Simulation summary

With PBEsol, we obtain for the (110) surface plane of Heusler TiFe$_{2}$Sn (8.4-Å-thick slab) (remark: doubtful) a mean nearest-neighbour distance of 2.449 Å, a film thickness t from the outermost nuclear positions of 6.896 Å and a minimum nearest-neighbour distance of 2.373 Å.
With PBEsol, we obtain for the (11-20) surface plane of C1 Hf2 N1 in R-3m (9.7-Å-thick slab) a mean nearest-neighbour distance of 2.192 Å, a film thickness t from the outermost nuclear positions of 8.043 Å and a minimum nearest-neighbour distance of 2.145 Å.
With PBE, we obtain for the (010) surface plane of As1 Ga3 P1 Sb1 in Cm (6.2-Å-thick slab) a mean nearest-neighbour distance of 2.447 Å, a film thickness t from the outermost nuclear positions of 4.852 Å and a minimum nearest-neighbour distance of 2.350 Å.
With PBEsol, we obtain for a sheet of AlP a mean nearest-neighbour distance of 2.263 Å, a vertical height h between the lowest and highest atoms of 0.000 Å and a mean interatomic distance between phosphorus and its 3 nearest neighbouring atoms of 2.263 Å.
Calculations on the (010) surface plane of Pd1 Si2 Ti1 in Pmc2$_{1}$ (14.4-Å-thick slab) with PBE yield a mean nearest-neighbour distance of 2.451 Å, a film thickness t from the outermost nuclear positions of 13.69 Å and a minimum nearest-neighbour distance of 2.388 Å.
Calculations on the (100) surface plane of Cu2 Ge2 La1 in I4/mmm (8.5-Å-thick slab) with PBE yield a mean nearest-neighbour distance of 2.583 Å, a film thickness t from the outermost nuclear positions of 6.689 Å and a minimum nearest-neighbour distance of 2.413 Å.
With PBE, we obtain for the (110) surface plane of Hf1 N2 Zr1 in P4/mmm (9.1-Å-thick slab) a mean nearest-neighbour distance of 2.216 Å, a film thickness t from the outermost nuclear positions of 7.013 Å and a minimum nearest-neighbour distance of 2.135 Å.
With PBEsol, we obtain for a film, in (110) orientation, of La1 Se1 (approximately 8 Å thick, with Y on the outermost La sites) a mean nearest-neighbour distance of 2.871 Å, a vertical height h between the lowest and highest atoms of 6.415 Å and a distance from a substituted site to the nearest host atom in the film of 2.731 Å.
Calculations on the (10-10) surface plane of Co1 Rh1 in R-3m (5.3-Å-thick slab) with PBE yield a mean nearest-neighbour distance of 2.501 Å, a film thickness t from the outermost nuclear positions of 4.502 Å and a minimum nearest-neighbour distance of 2.438 Å.
Calculations on the (010) surface plane of Ge1 Na2 O4 Zn1 in C2/m (4.5-Å-thick slab) with PBE yield a mean nearest-neighbour distance of 1.957 Å, a film thickness t from the outermost nuclear positions of 3.769 Å and a minimum nearest-neighbour distance of 1.724 Å.
With r2SCAN, we obtain for the (100) surface plane of Ge2 Nb1 Si2 W1 in C2/m (8.1-Å-thick slab) a mean nearest-neighbour distance of 2.577 Å, a film thickness t from the outermost nuclear positions of 6.768 Å and a minimum nearest-neighbour distance of 2.506 Å.
Calculations on the (11-20) surface plane of C1 S1 Si1 Zn1 in R3m (4.9-Å-thick slab) with PBEsol yield a mean nearest-neighbour distance of 1.948 Å, a film thickness t from the outermost nuclear positions of 4.085 Å and a minimum nearest-neighbour distance of 1.791 Å.
With PBEsol, we obtain for the (001) surface plane of Pd4 Se1 in P-42$_{1}$c (8.5-Å-thick slab) a mean nearest-neighbour distance of 2.445 Å, a film thickness t from the outermost nuclear positions of 6.965 Å and a minimum nearest-neighbour distance of 2.419 Å.
Calculations on a 2D sheet of Hf1 S5 Se1 Sn2 in Cm (2 monolayers) with PBE+D3(BJ) yield a mean nearest-neighbour distance of 2.569 Å, a vertical height h between the lowest and highest atoms of 9.070 Å and an average layer spacing d$_{avg}$ of 5.916 Å.
With rev-vdW-DF2, we obtain for a sheet of C in R-3m (4 layers) a mean nearest-neighbour distance of 1.423 Å, a vertical height h between the lowest and highest atoms of 10.44 Å and an average layer spacing d$_{avg}$ of 3.481 Å.
With PBEsol, we obtain for the (11-20) surface plane of C1 N1 Ti2 in R-3m (6.0-Å-thick slab) a mean nearest-neighbour distance of 1.999 Å, a film thickness t from the outermost nuclear positions of 4.549 Å and a minimum nearest-neighbour distance of 1.967 Å.
With PBEsol, we obtain for the (10-10) surface plane of hexagonal ZnTe in P6$_{3}$mc (11.1-Å-thick slab) a mean nearest-neighbour distance of 2.584 Å, a film thickness t from the outermost nuclear positions of 9.146 Å and a minimum nearest-neighbour distance of 2.521 Å.
With PBEsol, we obtain for the (010) surface plane of Ca1 Co4 Si4 Zr1 in C2/m (5.7-Å-thick slab) a mean nearest-neighbour distance of 2.340 Å, a film thickness t from the outermost nuclear positions of 4.337 Å and a minimum nearest-neighbour distance of 2.171 Å.
Calculations on the (11-20) surface plane of B82-Zr$_{2}$Al (7.3-Å-thick slab) with PBEsol yield a mean nearest-neighbour distance of 2.832 Å, a film thickness t from the outermost nuclear positions of 4.950 Å and a minimum nearest-neighbour distance of 2.782 Å.
With PBEsol, we obtain for the (111) surface of Zr3Cd in Pm-3m (5.1 Å film) a mean nearest-neighbour distance of 2.981 Å, a film thickness t from the outermost nuclear positions of 2.593 Å and a minimum nearest-neighbour distance of 2.960 Å.
With PBE, we obtain for the (010) surface plane of Al2 P1 Sb1 in Cm (6.2-Å-thick slab) a mean nearest-neighbour distance of 2.442 Å, a film thickness t from the outermost nuclear positions of 4.897 Å and a minimum nearest-neighbour distance of 2.330 Å.
With PBE, we obtain for the (010) surface plane of Ge1 Ni1 Pt1 Si1 in P2$_{1}$/m (7.2-Å-thick slab) a mean nearest-neighbour distance of 2.332 Å, a film thickness t from the outermost nuclear positions of 5.734 Å and a minimum nearest-neighbour distance of 2.262 Å.
With LDA, we obtain for the (110) surface plane of Mn1 Ni1 Zn2 in P4/mmm (5.6-Å-thick slab) a mean nearest-neighbour distance of 2.428 Å, a film thickness t from the outermost nuclear positions of 3.842 Å and a minimum nearest-neighbour distance of 2.363 Å.
Calculations on the (001) surface of FeB in Pnma (3.9 Å film) with LDA yield a mean nearest-neighbour distance of 1.848 Å, a film thickness t from the outermost nuclear positions of 2.818 Å and a minimum nearest-neighbour distance of 1.669 Å.
Calculations on the (010) surface plane of As2 Mn3 in C2/m (6.9-Å-thick slab) with PBEsol yield a mean nearest-neighbour distance of 2.388 Å, a film thickness t from the outermost nuclear positions of 5.625 Å and a minimum nearest-neighbour distance of 2.355 Å.
With PBEsol, we obtain for the (11-20) surface of C40 TaSi2 in P6222 (8.7 Å film) a mean nearest-neighbour distance of 2.536 Å, a film thickness t from the outermost nuclear positions of 7.176 Å and a minimum nearest-neighbour distance of 2.486 Å.
Calculations on the (001) surface plane of Mg1 Nb2 O5 in Cmcm (4.9-Å-thick slab) with PBEsol yield a mean nearest-neighbour distance of 1.882 Å, a film thickness t from the outermost nuclear positions of 3.583 Å and a minimum nearest-neighbour distance of 1.789 Å.
Calculations on the (010) surface of Sb4Se3Te3 in C2/m (6.2 Å film) with PBEsol yield a mean nearest-neighbour distance of 2.743 Å, a film thickness t from the outermost nuclear positions of 4.443 Å and a minimum nearest-neighbour distance of 2.582 Å.
With PBE, we obtain for the (11-20) surface plane of hexagonal close-packed Rh (9.5-Å-thick slab) a mean nearest-neighbour distance of 2.638 Å, a film thickness t from the outermost nuclear positions of 7.944 Å and a minimum nearest-neighbour distance of 2.621 Å.
Calculations on the (11-20) surface plane of C1 N1 Nb2 in P3m1 (4.9-Å-thick slab) with PBE yield a mean nearest-neighbour distance of 2.006 Å, a film thickness t from the outermost nuclear positions of 3.481 Å and a minimum nearest-neighbour distance of 1.993 Å.
Calculations on the (001) surface plane of As4 Fe1 in C2/c (14.8-Å-thick slab) with PBEsol (remark: doubtful) yield a mean nearest-neighbour distance of 2.310 Å, a film thickness t from the outermost nuclear positions of 12.77 Å and a minimum nearest-neighbour distance of 2.212 Å.
With PBE+D3(BJ), we obtain for a 2D sheet of Se1 Te1 Ti1 in R3m (2 monolayers) a mean nearest-neighbour distance of 2.628 Å, a vertical height h between the lowest and highest atoms of 9.979 Å and an average layer spacing d$_{avg}$ of 6.571 Å.